DFT results

When La2HfO5 [C2/c] is calculated with r2SCAN shifted to the HSE06 gap, the refractive index at 589 nm approximately along c* is 2.02, the refractive index n along [010] at λ = 589 nm is 2.05 and the refractive index n at 5° from [100] (λ = 589 nm) is 2.06.
When ScPt₆In [P4/mmm] is calculated with r2SCAN, the single-crystal elastic constant C11 is 303 GPa, the single-crystal elastic constant C12 is 176 GPa, the single-crystal elastic constant C13 is 178 GPa, the single-crystal elastic constant C33 is 299 GPa, the single-crystal elastic constant C44 is 96.9 GPa and the single-crystal elastic constant C66 is 101 GPa.
We ran r2SCAN+U+rVV10 on CoMn₂O₆ [C2/m] and found that its μ_Co is 1.15 μB and its μ_Mn is 2.68 μB.
When Li3Ce2TiSe6 [C2/m] is calculated with r2SCAN, the density of states effective mass for electrons is 3.9 m_e, the effective density of states in the conduction band at 300 K is 1.9e+20 per cm³, the gap to the next-higher conduction band in the same spin channel is 0.13 eV, the valence band DOS mass is 20 m_e, the effective valence band density of states (300 K) is 2.3e+21 per cm³ and the splitting between the top valence band and the next same-spin band is 0.00 eV.
When C₉H₁₁Cl₂NO₂ [C2/m] is calculated with r2SCAN+rVV10, the conduction-band effective mass is 6.80 m_e.
When TlSmMo₂O₈ [Pbcn] is calculated with r2SCAN, the splitting of the top two valence bands is 0.00 eV.
We ran r2SCAN on Ag₂S [Cmcm] and found that its Pugh's ratio B/G is 3.77, its longitudinal sound velocity v_L is 2.66 km s⁻¹, its transverse acoustic velocity is 1.18 km s⁻¹, its v_m is 1.33 km s⁻¹, its Θ_D is 145 K and its minimum lattice thermal conductivity is 0.37 W m⁻¹ K⁻¹. Experiment gives Ag2S (α, monoclinic, P21/c) a Debye temperature of 70 K.
When Y4Sb3Se [Cmmm] is calculated with r2SCAN+rVV10, the n(Y 4d) per atom summed over filled states is 2.0, the occupied Y 4d band centre relative to E_F is -3.27 eV, the n(Sb 5s) per atom summed over filled states is 1.5, the occupied Sb 5s band centre relative to E_F is -9.76 eV, the n(Sb 5p) per atom summed over filled states is 3.9 and the occupied Sb 5p band centre relative to E_F is -2.87 eV.
When C₁₇H₁₆N₂ [I4₁] is calculated with r2SCAN+rVV10, the C–H nearest-neighbor distance is 1.08 Å, the C–N nearest-neighbor distance is 1.29 Å and the shortest C–C distance is 1.39 Å.
When Ba₆N₃ClF₂ [P-3m1] is calculated with HSE06, the calculated bandgap energy is 1.9 eV.
We ran r2SCAN on V2WMn [P4/mmm] and found that its unscreened Drude plasma frequency ħω_p is 4.42 eV, its minimum principal-axis bare plasma energy ħω_p,min is 2.76 eV, its lowest plasmon energy is 15.67 eV, its percentage of solar radiation absorbed by an opaque slab is 39 %, its VLT (10 nm film) is 16 % and its width of the hyperbolic region is 0.00 eV.
We ran r2SCAN on Mg₉Ge₅ [R-3] and found that its single-crystal elastic constant C15 is -0.8 GPa.
We ran r2SCAN on Mg₂ZnP₂ [P3m1] and found that its conduction-band effective mass parallel to the ab plane is 0.27 m_e and its effective mass of electrons along the crystallographic c axis is 0.29 m_e.
When TiFeCoGe [F-43m] is calculated with r2SCAN, the bulk modulus K is 183 GPa.
We ran r2SCAN+rVV10 on La₃BiTe₂ [P-3m1] and found that its avg. Bader vol. (La) is 25.0 Å^3, its avg. Bader vol. (Bi) is 45.9 Å^3 and its avg. Bader vol. (Te) is 43.4 Å^3.
When C₇H₁₀O₆ [P2₁] is calculated with r2SCAN+rVV10, the avg. Bader vol. (C) is 6.6 Å^3, the avg. Bader vol. (H) is 5.0 Å^3 and the avg. Bader vol. (O) is 15.2 Å^3.